At the PBE+D3(BJ) level, MnO2 (I41/amd) (remark: not the ground state) shows a calculated density of 4.625 g/cm^3, a mean nearest-neighbor separation of 1.888 Å, a lattice constant a of 3.733 Å, a c-axis length of 8.960 Å and a minimum Mn–neighbor distance d_min of 1.888 Å. Experimentally, MnO2 (pyrolusite, P42/mnm) has a density of 5 g/cm³.